Calculated properties

Within DFT-r2SCAN, Au₆TiSc (No. 25) is found to have an ωp of 3.89 eV, an rms band velocity at the Fermi level of 5.50 ×10⁵ m/s, a ρ0 × λ of 19.3 ×10⁻¹⁶ Ω m², a lowest plasma frequency ωp of 3.04 eV, a maximum plasma frequency of 4.45 eV and a ρλ product along the best axis of 15.2 ×10⁻¹⁶ Ω m².
Al₉Ti₂Y₃ (No. 71) was studied in DFT-r2SCAN, where its ωp equals 2.01 eV, its rms band velocity at the Fermi level equals 2.95 ×10⁵ m/s, its ρ0 × λ equals 38.9 ×10⁻¹⁶ Ω m², its lowest plasma frequency ωp equals 1.82 eV, its maximum plasma frequency equals 2.15 eV and its ρλ product along the best axis equals 36.3 ×10⁻¹⁶ Ω m².